Simulation summary

[r²SCAN] HfV2O6 in C2/m, No. 12: orientationally averaged effective hole mass (harmonic average) = 2.977 m₀, largest local magnetic moment (spin contribution) = 0.798 Bohr magnetons
[r²SCAN] Al2YBiO6 in Cm, No. 8: orientationally averaged effective hole mass (harmonic average) = 1.394 m₀
[HSE06] Tl2PtBr4 in P4/mmm, No. 123: orientationally averaged effective hole mass (harmonic average) = 0.553 m₀
[r²SCAN+D3(BJ)] HgGaTeI in P3m1, No. 156, 2D slab, number of layers: 1 (remark: doubtful): orientationally averaged effective hole mass (harmonic average) = 0.550 m₀
[rVV10] HfTiSnS6 in R3, No. 146 (remark: doubtful: the gap is so narrow that the bands may be inverted): orientationally averaged effective hole mass (harmonic average) = 0.757 m₀
[SG4] CaPb4TeSe4 in I4/m, No. 87: orientationally averaged effective hole mass (harmonic average) = 0.251 m₀
[mBEEF] BSi2P in I-42d, No. 122: orientationally averaged effective hole mass (harmonic average) = 0.299 m₀
[MS1] BaI4 in P-1, No. 2 (remark: doubtful): orientationally averaged effective hole mass (harmonic average) = 0.628 m₀
[r²SCAN+D3(BJ)] Sb2SeTe2 in P2_1/m, No. 11: orientationally averaged effective hole mass (harmonic average) = 0.132 m₀
[r²SCAN] BaAs in P-62m, No. 189: orientationally averaged effective hole mass (harmonic average) = 0.758 m₀
[r²SCAN] Pb2SnS2Se in P-3m1 (remark: doubtful: the gap is so narrow that the bands may be inverted): orientationally averaged effective hole mass (harmonic average) = 0.094 m₀
[BEEF-vdW] Sr8TeSe3H8 in C2/m, No. 12 (remark: doubtful): orientationally averaged effective hole mass (harmonic average) = 0.810 m₀